Calculated properties

## V₄Rh₅, (100)-oriented slab, about 8 Å thick ({110} on the underlying cubic axes)
hybrid DFT (HSE06) results
N(E) within ~0.2 eV of EF: 0.754 states/eV per atom

## InGa5P6 [R3], neutral In-on-Ga antisite (site 1 of 3), 24-atom cell, from the pure elements
DFT (r2SCAN) results
E_form: 0.38 eV

## TiHfNbC₃ [I4mm]
PET-OMAD-S (machine-learned potential) results
atomic volume: 11.1 Å^3/atom

## CrIr₅ [Amm2]
DFT (PBEsol) results
atomic volume: 13.6 Å^3/atom

## IrRhZnIn [P-43m]
hybrid DFT (HSE06) results
remark: doubtful
N(E) within ~0.4 eV of EF: 0.257 states/eV per atom

## Ta2MoSi2 [P4/mbm], (100) surface, 9.8 Å film
DFT (PBEsol) results
calculated bandgap energy: 0.00 eV

## Pt3Ga [I4/mcm], (101) surface, 4.5 Å film
TM results
remark: doubtful
N(E) within ~0.2 eV of EF: 0.929 states/eV per atom

## Pb3SnSe4 [I4/mmm], (100) surface, 6.1 Å film
DFT (PBEsol) results
electron affinity (EA): 3.23 eV

## orthorhombic Cr₂B
DFT (PBEsol) results
E_form: -0.42 eV atom⁻¹

## AgInBi [Immm], (100) surface, 6.2 Å film
DFT (PBEsol) results
surface energy: 0.70 J m⁻²

## AA-stacked graphite (C), neutral monovacancy, 72-atom cell, from the pure elements
MACE-MPA-0 (machine-learned potential) results
remark: doubtful: it includes the strain energy of another functional's geometry
E_form: 7.07 eV
expt.: C (graphite, P63/mmc): vacancy formation energy 7 eV

## Mn₅Co₆Si [Immm], (001) surface, 17.8 Å film
DFT (PBEsol) results
surface energy: 2.93 J m⁻²

## tetragonal SrTiO₃, substitutional Cd on the Ti site, 1 in 8
hybrid DFT (HSE06) results
remark: doubtful: the cell isn't fully relaxed
substitution energy E_sub: 12.15 eV

## RuNi₅ [Pmmn], (010) surface, 7.5 Å film
DFT (r2SCAN) results
surface energy: 2.38 J m⁻²

## MnRh₄NiGa₂ [P4/mmm], neutral Ga monovacancy (site 1 of 2), 32-atom cell, from the pure elements
PET-OMat-S (machine-learned potential) results
E_form: 3.23 eV

## Rb₂PdF₃Cl [Amm2], neutral Pd self-interstitial, 28-atom cell
OFR2 results
calculated largest gap near EF: 1.811 eV
calculated occupied-unoccupied gap: 0.819 eV